Calculated properties

Calculations on a neutral Cl vacancy defect (Vac_{Cl}) (site 1 of 2) in CdPbNa2Cl6 [R3] (30 atoms per supercell) with r2SCAN yield a total spin magnetic moment of the cell of 1 μ_B and a maximum site-projected spin moment of 0.299 μ_B.

Calculations on Pb incorporated on the In sublattice (Pb_{In}) in V2In2O7 [C2/m] (with 25% lead) with r2SCAN yield a total spin magnetic moment of the cell of 3 μ_B and a maximum site-projected spin moment of 1.152 μ_B.